Simulation summary

With PBE, we obtain for the (100) surface of NiRuSi4 (space group C2/m) (12.4 Å film) (remark: doubtful: it includes the strain energy of another functional's geometry) a specific surface energy of 1.16 J m⁻².
When Au (fcc, Fm-3m) is measured, the mean surface energy is 1.4 J/m². Calculations on the (110) surface of body-centered cubic gold (9.2 Å film) with PBE (remark: doubtful: it includes the strain energy of another functional's geometry) yield a specific surface energy of 0.68 J m⁻².